With r2SCAN, we obtain for a (112)-oriented surface of Ba2InGa4Al3 (P-4m2, no. 115) (Al-terminated, with Ga beneath) a surface formation energy of 0.7 J/m².

With r2SCAN, we obtain for a (111)-oriented surface of CaRu2Al10 (Cmcm, no. 63) (terminated by half a plane of Ru, with Al beneath) a surface formation energy of 1.7 J/m².

Calculations on the (20-1) surface of Sr3Ge2N2 (P21/m) (ending in Sr over Sr and Ge) with r2SCAN yield a surface formation energy of 0.7 J/m².

Calculations on a (001)-oriented surface of TiMoN2 (Pmmn, no. 59) (Mo-terminated, with 2 N beneath) with r2SCAN yield a surface formation energy of 2.2 J/m².

Calculations on a (010)-oriented surface of FeNi5 (Cmmm, no. 65) (terminated by 2 Ni, with FeNi beneath) with r2SCAN yield a surface formation energy of 2.5 J/m².

With r2SCAN, we obtain for the (101) surface of Ba8Al10O5(BO3)12 (P-1) (ending in 2 Al (out of Al2O3B3) over 2 O (out of O3B), 2 O, OB (out of O3B), O3B3 (out of Al2O3B3) and O) a surface formation energy of 0.8 J/m².

Calculations on a (100)-oriented surface of LiHSO4 (lithium hydrogen sulfate) (P2_1/c, no. 14) (H-terminated, with O and S beneath) with r2SCAN+rVV10 yield a surface formation energy of 0.3 J/m².

With r2SCAN, we obtain for a (0001)-oriented surface of K2Sn(NH2)6 (R-3, no. 148) (K-terminated, with 3 H beneath) a surface formation energy of 0.1 J/m².

With r2SCAN, we obtain for the (110) surface of scheelite-type BaMoO4 (I41/a) (ending in O over O) a surface formation energy of 0.6 J/m².

With r2SCAN, we obtain for the (001) surface of TiO2(B) (C2/m) (ending in O over O and Ti2O) a surface formation energy of 0.6 J/m². Measurements on TiO2 (rutile, P42/mnm) find a mean surface energy of 2.2 J/m² (calorimetry).

With r2SCAN, we obtain for the (0001) surface of Hf3NbC4 (R-3m) (ending in half a plane of Nb over C) a surface formation energy of 4.0 J/m².

With r2SCAN, we obtain for a (001)-oriented surface of Ca3NiAg (P2_1/m, no. 11) (Ca-terminated, with Ag beneath) a surface formation energy of 0.7 J/m².

Calculations on the (10-11) surface of Pd3Tl2S2 (R-3m) (ending in half a plane of PdTl over S) with r2SCAN yield a surface formation energy of 0.8 J/m².

With r2SCAN, we obtain for a (100)-oriented surface of L10 VRh (terminated by half a plane of Rh, with V beneath) a surface formation energy of 2.7 J/m².

Calculations on the (111) surface of TaVO4 (P2/c) (ending in O over O and O) with r2SCAN+U yield a surface formation energy of 1.2 J/m².

Calculations on a (001)-oriented surface of BaAg2SnS4 (I222, no. 23) (Ag-terminated, with 2 S beneath) with r2SCAN yield a surface formation energy of 0.3 J/m².

Calculations on a (111)-oriented surface of Sr3Rh8B6 (Fmmm, no. 69) (terminated by half a plane of Sr, with Rh beneath) with r2SCAN yield a surface formation energy of 1.7 J/m².

With r2SCAN, we obtain for the (10-17) surface of MgHfN2 (R-3m) (ending in half a plane of Mg over N) a surface formation energy of 1.8 J/m².

With r2SCAN, we obtain for a (010)-oriented surface of ZnBeSe2 (Pna2_1, no. 33) (Se-terminated, with ZnBe, pattern: 2 of 2 that end so beneath) a surface formation energy of 0.4 J/m².

With r2SCAN, we obtain for a (001)-oriented surface of Mn2FeGe3 (Cmmm, no. 65) (terminated by half a plane of Ge, with Mn2FeGe beneath) a surface formation energy of 1.5 J/m².

With r2SCAN, we obtain for a (10-11)-oriented surface of hcp holmium (Ho-terminated, with Ho beneath) a surface formation energy of 1.1 J/m².

With r2SCAN, we obtain for the (100) surface of TmOsB4 (Pbam) (ending in B over B) a surface formation energy of 3.2 J/m².

Calculations on a (110)-oriented surface of double perovskite Ba2NiMoO6 (Fm-3m, no. 225) (terminated by 2 O, with Ba2NiMoO2 beneath) with r2SCAN+U yield a surface formation energy of 1.0 J/m².

With r2SCAN, we obtain for the (10-10) surface of CaAl12Si4O27 (P-3) (ending in O over AlO, O and O) a surface formation energy of 2.3 J/m².

Calculations on a (001)-oriented surface of CO2 (carbon dioxide) (P4_2/mnm, no. 136) (terminated by half a plane of CO2, with CO2 beneath) with r2SCAN+rVV10 yield a surface formation energy of 0.1 J/m².

Calculations on the (100) surface of CuNiCr2O8 (C2/m) (ending in O over O and Cr) with r2SCAN+U yield a surface formation energy of 0.7 J/m².

Calculations on a (11-20)-oriented surface of GaAlF6 (R-3, no. 148) (terminated by 2 F, with F beneath) with r2SCAN yield a surface formation energy of 1.0 J/m².

With r2SCAN+rVV10, we obtain for a (101)-oriented surface of AgCu2SbTe4 (I-42m, no. 121) (terminated by half a plane of Ag, with Te beneath) a surface formation energy of 0.5 J/m².

Calculations on a (31-2)-oriented surface of monoclinic iron germanide (FeGe2-terminated, with 2 Fe beneath) with r2SCAN yield a surface formation energy of 1.3 J/m².

With r2SCAN, we obtain for a (10-11)-oriented surface of NdPt5 (P6/mmm, no. 191) (terminated by half a plane of Pt, with Pt and NdPt2 beneath) a surface formation energy of 1.9 J/m².

With r2SCAN+rVV10, we obtain for a (10-17)-oriented surface of SrCaSe2 (R-3m, no. 166) (terminated by half a plane of Sr, with Se beneath) a surface formation energy of 0.8 J/m².

With r2SCAN+rVV10, we obtain for a (001)-oriented surface of Ba3S4I2 (C2/c, no. 15) (terminated by half a plane of S, with I, S, 3 Ba, S, I and 2 S beneath) a surface formation energy of 0.5 J/m².